Calculated properties

ordered CdTe0.5S0.5 in P-4m2, no. 115 by Stillinger-Weber (force field) => mixing enthalpy with respect to F-43m CdTe and F-43m CdS 37.15 meV atom⁻¹